First-principles data

formula	space group	system	functional	result
ScMg3	Pm-3m	-	PBE	electronic density of states near the Fermi level (within about 0.2 eV) 0.915 states/eV per atom; polycrystalline shear modulus in the Voigt-Reuss-Hill approximation 16.34 GPa; E_Hill 43.55 GPa; elastic tensor component C11 46.83 GPa; elastic tensor component C12 41.67 GPa; elastic tensor component C44 42.90 GPa
CoNiSi4	P4/nmm	-	PBE	mean atomic volume 13 Å^3/atom
zinc-blende ZnS	F-43m	-1% biaxial strain in the (001) plane	PBE	E_strained − E_unstrained 1.117 meV/atom; avg. in-plane stress (+ = tension) -0.909 GPa
MgCdSe2	P63mc	-	PBEsol	calculated Eg^dir 1.142 eV